compound  system  method  remark  log10(kf/s⁻¹) at 300 °C starting from the adsorbed pre-reaction complex  log10(kf/s⁻¹) at 400 °C starting from the adsorbed pre-reaction complex
(101) face of α-cristobalite (SiO2) bearing 4.9 single silanols (≡Si–OH) per square nanometre  reaction O-H* + SiF4 → O-SiF3* + HF (first ligand exchange), computational cell spanning 1.63 nm^2  transition-state theory on r2SCAN+rVV10  this method missed its lab check on barriers  4.6  5.5